## gallium aluminum oxide (GaAlO₃) [No. 8], -1.5% biaxial strain in the (100) plane
PET-OMat-S+D3(BJ) (machine-learned potential) results
volume per atom: 10.0 Å3/atom

## CuAu-ordered GaP₀.₅As₀.₅ [No. 115], -2% biaxial strain in the (001) plane
SevenNet-0 (machine-learned potential) results
volume per atom: 21.7 Å3/atom